Computed values

Task: estimate the rev-vdW-DF2 result for an ordered monolayer of the phosphonic acid C8H19O3P (R-PO(OH)2 → RPO3H* + ½ H2, R = octyl) on uncoated TiN(100) substrate (packing density 4.48 molecules/nm², 2 per supercell) (remark: this kind of calculation missed its lab check).
Answer: d<sub>SAM</sub> (top uncoated-surface atom to top adsorbate atom, excl. H) 11.3 Å

Q: What does rev-vdW-DF2 give for an ordered monolayer of the amine C18H39N (R-NH2 → RNH2*, R = octadecyl) on Cu(100) (clean surface) (packing density 3.94 molecules/nm², 1 per supercell) (remark: this kind of calculation missed its lab check)?
A: The d<sub>SAM</sub> (top uncoated-surface atom to top adsorbate atom, excl. H) is 17.4 Å.

Task: estimate the rev-vdW-DF2 result for an ordered monolayer of the thiol C10H5F17S (R-SH → RS* + H*, R = 1H,1H,2H,2H-perfluorodecyl, H* on a surface anion) on clean (0001) facet of α-phase Al<sub>2</sub>O<sub>3</sub> (packing density 3.41 molecules/nm², 2 per supercell) (remark: this kind of calculation missed its lab check).
Answer: d<sub>SAM</sub> (top uncoated-surface atom to top adsorbate atom, excl. H) 13.2 Å

Q: What does rev-vdW-DF2 give for an ordered monolayer of the thiol C11H25NS (R-SH → RS* + H*, R = 11-aminoundecyl, H* on a surface anion) on clean (-111) surface of monoclinic HfO<sub>2</sub> (packing density 2.29 molecules/nm², 1 per supercell) (remark: this kind of calculation missed its lab check)?
A: The d<sub>SAM</sub> (top uncoated-surface atom to top adsorbate atom, excl. H) is 7.1 Å.

Q: What does rev-vdW-DF2 give for an ordered monolayer of the phosphonic acid C8H19O3P (R-PO(OH)2 → RPO3H* + ½ H2, R = octyl) on Ru(0001) (clean surface) (packing density 4.54 molecules/nm², 2 per supercell) (remark: this kind of calculation missed its lab check)?
A: The d<sub>SAM</sub> (top uncoated-surface atom to top adsorbate atom, excl. H) is 11.1 Å.

Task: estimate the rev-vdW-DF2 result for an ordered monolayer of the thiol C12H23F3S (R-SH → RS* + ½ H2, R = 12,12,12-trifluorododecyl) on bare Mo(110) (3.58 molecules per nm², 1 per cell) (remark: this kind of calculation missed its lab check).
Answer: d<sub>SAM</sub> (top uncoated-surface atom to top adsorbate atom, excl. H) 13.4 Å

Q: What does rev-vdW-DF2 give for an ordered monolayer of the phosphonic acid C10H6F17O3P (R-PO(OH)2 → RPO3H* + H*, R = 1H,1H,2H,2H-perfluorodecyl, H* on a surface anion) on bare anatase TiO<sub>2</sub>(101) slab (packing density 2.07 molecules/nm², 2 per supercell) (remark: this kind of calculation missed its lab check)?
A: The d<sub>SAM</sub> (top uncoated-surface atom to top adsorbate atom, excl. H) is 10.2 Å.

Q: What does rev-vdW-DF2 give for an ordered monolayer of the alcohol C12H26O (R-OH → RO* + H*, R = dodecyl, H* on a surface anion) on clean (001) surface of monoclinic WO<sub>3</sub> (packing density 1.84 molecules/nm², 1 per supercell) (remark: this kind of calculation missed its lab check; protons moved, so the layer isn't quite the equation's product)?
A: The d<sub>SAM</sub> (top uncoated-surface atom to top adsorbate atom, excl. H) is 5.5 Å.

Task: estimate the rev-vdW-DF2 result for an ordered monolayer of the thiol C12H23F3S (R-SH → RS* + ½ H2, R = 12,12,12-trifluorododecyl) on W(110) (clean surface) (packing density 4.72 molecules/nm², 1 per supercell) (remark: this kind of calculation missed its lab check).
Answer: d<sub>SAM</sub> (top uncoated-surface atom to top adsorbate atom, excl. H) 16.0 Å